Computed values

transition-state theory on optB88-vdW//r²SCAN+rVV10 (no better than guessing on published processes) predicts that the initial uptake of tricarbonyl(trimethylenemethane)ruthenium with no inhibitor on bare Ru(0001) versus amorphous SiO2 with 4.1 F per nm² (p_precursor = 10 Pa) (remark: r2SCAN+rVV10 missed its lab check on sticking probabilities; first steps on ideal surfaces, not a film's selectivity; one patch of a glass that a learned potential made; the slab has a lower form; this approach missed its lab check on selectivity; uptake on Ru(0001) may be too high; uptake on fluorinated SiO2 may be too low) has a log10 of the uptake rate on Ru(0001) over that on fluorinated SiO2 (150 °C) of 19.2, a log10 of the uptake rate on Ru(0001) over that on fluorinated SiO2 (250 °C) of 16.2 and a log10 of the uptake rate on Ru(0001) over that on fluorinated SiO2 (350 °C) of 14.2.